Calculated properties

1. 4H-SiC (space group P6_3mc, #186), (F_{i} + Ti_{Si}) complex, 4H polytype, -1 charge state, Si site with 4 C neighbors at 1.89–1.90 Å: r2SCAN meta-GGA Si Bader charge averaged over 2 atoms located 3.9 Å from the center of the defect 2.74 e, Si Bader charge averaged over 2 atoms located 4.7 Å from the center of the defect 2.75 e
2. zinc-blende InP (space group F-43m), Si on In's site next to interstitial H, charge 0, atom: Si with 1 H at 1.53 Å and 4 P at 2.30 to 2.82 Å, part of the defect: r2SCAN meta-GGA QTAIM atomic charge of Si in the ground state 1.94 e
3. bare NiSi(010), in the setting Pnma, whose b is the shortest axis, surface Si atom (bonded to 4 Ni, and to N of the adsorbate; level with the adsorbate-free surface's top heavy atom) beside intact adsorbed NMe3, coverage 0.89 per nm²: r2SCAN on r2SCAN+rVV10 geometries (remark: the thin slab distorts; the surface is metastable, as it has a lower form) atoms-in-molecules (AIM) charge on Si in the ground state 0.72 e, Si Bader charge (core-hole state, incl. hole charge) 0.03 e
4. bare (0001)-oriented β-Si3N4 surface, surface Si atom (bonded to 3 N, and to N of the adsorbate; 0.2 Å below the adsorbate-free surface's top heavy atom; one of 2 alike) beside reacted Ta(NMe2)5 (split into C8H23N4Ta (on N and Si), H (on N) and C2H6N (on Si)), adsorbed at an areal density of 0.67/nm²: r2SCAN on r2SCAN+rVV10 geometries (remark: the surface is metastable, as it has a lower form; other products may be lower) atoms-in-molecules (AIM) charge on Si in the ground state 3.04 e, Si Bader charge (core-hole state, incl. hole charge) 2.91 e, peak-to-peak variation of the initial-state silicon 2p3/2 shift among like atoms 0.24 eV
5. bare Cu(110) slab, Si atom (in ClH2Si; bonded to 2 H and Cl, and to 5 Cu of the surface) of the adsorbed product of the step SiH2Cl2 → SiH2Cl* + Cl*, adsorbed at an areal density of 0.93/nm²: r2SCAN on r2SCAN+rVV10 geometries (remark: the product may have lower forms) atoms-in-molecules (AIM) charge on Si in the ground state 1.64 e, Si Bader charge (core-hole state, incl. hole charge) 0.68 e, screening electrons gained by the adsorbate with the core hole (Bader count, which overstates charge transfer) 1.11